Calculated properties

| Formula | Space group | Theory | Result |
|---|---|---|---|
| Ca2MgIr3Ga4 | P-4m2 | DFT-r2SCAN | reflectance at 450 nm 57 %; reflectance at 550 nm 60 %; reflectance at 633 nm 63 %; reflectance at 650 nm 64 % |
| PtRhO4 | I41md, no. 109 | DFT-r2SCAN | resistivity–mean free path product along the worst axis 31.1 ×10⁻¹⁶ Ω m²; spin polarization of the current -53 % |
| La3AuGe2 | Pnma, no. 62 | DFT-r2SCAN | mean La Bader volume 26.0 Å^3; mean Au Bader volume 27.1 Å^3; mean Ge Bader volume 31.4 Å^3 |
| Li2Pb3NpS6 | C2/m | DFT-r2SCAN | modulus of the Np atomic spin moment with SO coupling 2.80 Bohr magnetons |